Co9Ni2Ir (space group P-62m) by LDA (remark: doubtful: it includes the strain energy of another functional's geometry) → mixing energy relative to Co3Ni and Co3Ir in the P-6m2 structure -18.53 meV atom⁻¹